First-principles data

Calculations on a (010)-oriented surface of orthorhombic HfTiO$_4$ (P2$_1$2$_1$2, no. 18) (10.1 Å thick film) with rVV10 (remark: doubtful: it includes the strain energy of another functional's geometry) yield a surface formation energy of 1.51 J m⁻².
Calculations on the (010) surface of TiVO4 (Cmmm) (9.8 Å film) with SevenNet-0 (machine-learned potential) yield a surface formation energy of 0.49 J m⁻².
With GGA-PBEsol, we obtain for a (100)-oriented surface of tetragonal rutile VO$_2$ (9.1 Å thick film) a surface formation energy of 0.70 J m⁻².
With SevenNet-0 (machine-learned potential), we obtain for the (10-10) surface of AuAg (R-3m) (5.9 Å film) a surface formation energy of 0.82 J m⁻².
With GGA-PBEsol, we obtain for a (100)-oriented surface of orthorhombic TaNbN$_2$ (Imm2, no. 44) (8.7 Å thick film) a surface formation energy of 3.57 J m⁻².
Calculations on a (100)-oriented surface of B-type Sc$_2$O$_3$ (C2/m, no. 12) (4.3 Å thick film) with GGA-PBEsol yield a surface formation energy of 1.30 J m⁻².
Calculations on a (11$\bar{2}$0)-oriented surface of hexagonal HfMoN$_2$ (P$\bar{6}$m2, no. 187) (8.8 Å thick film) with GGA-PBEsol yield a surface formation energy of 2.39 J m⁻².
With GGA-PBE, we obtain for a (11$\bar{2}$0)-oriented surface of hexagonal AlHfN$_2$F (P$\bar{6}$m2, no. 187) (10.0 Å thick film) a surface formation energy of 1.00 J m⁻².